[HSE06] cubic InP (F4̄3m, #216), Hᵢ-O_P pair, charge +1, spin 1/2, about C3v symmetry, nucleus: P with 4 In at 2.55 to 2.56 Å, 8.11 Å from the atom with the most spin, mean of 3 alike (remark: this charge is never the stable one; the isotropic part lacks core polarization): principal ³¹P hyperfine value (smallest in size) = 24.5 MHz, principal ³¹P hyperfine value (middle in size) = 24.9 MHz, principal ³¹P hyperfine value (largest in size) = 38.3 MHz